{"compound": "rhombohedral ordered Ge0.125Si0.875", "space_group": "R3m, no. 160", "system": "+1.6% biaxial strain parallel to (0001)", "method": "HSE06", "calculated band gap [eV]": 1.03}
{"compound": "monoclinic MgInTe2I", "space_group": "P2/m, no. 10", "method": "PBE+D3(BJ)", "calculated band gap [eV]": 0.00}
{"compound": "GeBi3SbSe7", "space_group": "P3m1", "method": "HSE03", "remark": "doubtful: the step to a band edge, which was taken from another method's bands, may not hold here", "calculated band gap [eV]": 0.40}
{"compound": "trigonal Sn3S2Se4", "space_group": "P-3m1, no. 164", "system": "ordered, space group P-3m1, 33% unlike pairs", "method": "HSE06", "calculated band gap [eV]": 1.21}
{"compound": "trigonal La2YLuO6", "space_group": "P3m1, no. 156", "system": "uniaxially strained by +1% along [0001]", "method": "r2SCAN", "calculated band gap [eV]": 4.50}
{"compound": "KScHf2O6", "space_group": "Amm2", "system": "at 10 GPa", "method": "GLLB-SC", "calculated band gap [eV]": 6.44}
{"compound": "tetragonal Sr2NbHfO6", "space_group": "P4/mmm, no. 123", "method": "TPSS", "calculated band gap [eV]": 0.00}
{"compound": "rhombohedral SrHf3O6", "space_group": "R32, no. 155", "method": "revPBE", "remark": "doubtful: the gap is so narrow that the bands may be crossed or inverted", "calculated band gap [eV]": 0.11}
{"compound": "calcium iodide (CaI2)", "system": "two-dimensional crystal", "method": "HSE06@PBE", "calculated band gap [eV]": 5.07}
{"compound": "monoclinic Fe2PtPdNi2", "space_group": "P2/m, no. 10", "system": "shear strain of +0.75% between the [001] and [010] directions", "method": "PBE", "calculated band gap [eV]": 0.00}
{"compound": "4H-zinc sulfide", "method": "GW (G0W0@PBE)", "calculated band gap [eV]": 3.37, "measured": "band gap 3.85 eV (4H)"}
{"compound": "WVSe4", "system": "two-dimensional crystal", "method": "vdW-DF-C09", "calculated band gap [eV]": 0.00}
{"compound": "tetragonal YAlN2", "space_group": "P4/mmm, no. 123", "method": "PBEsol", "calculated band gap [eV]": 0.50}
{"compound": "Cd4HgSe2Te3", "space_group": "Imm2", "system": "+1% biaxial strain in the (100) plane, other dimensions held", "method": "PBE", "calculated band gap [eV]": 0.00}
{"compound": "cubic zinc sulfate (ZnSO4)", "space_group": "F-43m, no. 216", "system": "under an applied pressure of 3 GPa", "method": "HSE06@PBE", "calculated band gap [eV]": 6.56}
{"compound": "tetragonal Sr2ZrSnO6", "space_group": "I4/m, no. 87", "system": "-1% biaxial strain parallel to (110)", "method": "SCAN", "calculated band gap [eV]": 4.96}
{"compound": "tetragonal aluminum tantalate (AlTaO4)", "space_group": "I-4m2, no. 119", "system": "-3% (001) biaxial strain, out-of-plane dimension fixed", "method": "GW (G0W0@PBE)", "calculated band gap [eV]": 3.97}
{"compound": "β-germanium nitride", "space_group": "P63/m, no. 176", "system": "starting from the P63/m structure", "method": "PBE", "calculated band gap [eV]": 1.86}
{"compound": "rhombohedral Sb", "space_group": "R-3m", "system": "-2% biaxial strain in the (0001) plane", "method": "PBE+D3(BJ)", "calculated band gap [eV]": 0.00, "measured": "unstrained Sb (amorphous): band gap 0.1 eV"}
{"compound": "Hf5NbC6", "space_group": "C2/m", "system": "-2% biaxial strain in the (001) plane", "method": "PBEsol", "calculated band gap [eV]": 0.00}
{"compound": "rhombohedral Hf3Nb2N5", "space_group": "R-3m, no. 166", "system": "under an applied pressure of 12 GPa", "method": "PBEsol", "calculated band gap [eV]": 0.00}
{"compound": "AlBN2", "space_group": "P3m1", "system": "-3.6% biaxial strain in the (0001) plane, other dimensions held", "method": "GW (G0W0@PBE)", "calculated band gap [eV]": 5.14}
{"compound": "YSc2InN4", "space_group": "I-4m2", "method": "rSCAN", "calculated band gap [eV]": 1.15}
{"compound": "tetragonal ordered Sn0.1Si0.4Ge0.5", "space_group": "I-4m2, no. 119", "system": "uniaxially strained by -0.5% along [110]", "method": "PBEsol", "remark": "doubtful: the gap is so narrow that the bands may be crossed or inverted", "calculated band gap [eV]": 0.13}
{"compound": "In5As2Sb3", "space_group": "R3m", "method": "LDA", "calculated band gap [eV]": 0.00, "measured": "InAs0.4Sb0.6 (alloy, F-43m): optical gap 0.1 eV (298 K, approximate composition of gap minimum; may be raised by Moss-Burstein shift, optical absorption)"}
{"compound": "trigonal SnSi5C6", "space_group": "P3m1, no. 156", "system": "uniaxially strained by +1.5% along [11-20]", "method": "GFN1-xTB (tight binding)", "calculated band gap [eV]": 1.81}
{"compound": "cubic Nb3Pb", "space_group": "Pm-3n, no. 223", "system": "in the Nb3Al lattice", "method": "PBE", "calculated band gap [eV]": 0.00, "measured": "unstrained Nb3Pb (A15, Pm-3n): band gap 0 eV (a metal, no gap)"}
{"compound": "monoclinic Ba2LaNbO6", "space_group": "C2/m, no. 12", "system": "uniaxially strained by -1.5% along [001]", "method": "PBE", "calculated band gap [eV]": 3.14}
{"compound": "tetragonal Sc2AlN3", "space_group": "I-4m2, no. 119", "method": "GW (G0W0@PBE)", "calculated band gap [eV]": 3.17}
{"compound": "orthorhombic BaPbHfZrO6", "space_group": "Pmmm, no. 47", "system": "uniaxially strained by +2% along [010]", "method": "PBEsol", "calculated band gap [eV]": 3.37}
{"compound": "h-boron nitride", "system": "-1.5% biaxial strain parallel to (0001)", "method": "GW (G0W0@PBEsol)", "calculated band gap [eV]": 5.25, "measured": "unstrained BN (hexagonal, P63/mmc): band gap 5.8 eV (298 K)"}
{"compound": "Cd4MgTe5", "space_group": "R3m", "method": "AM05", "calculated band gap [eV]": 0.94}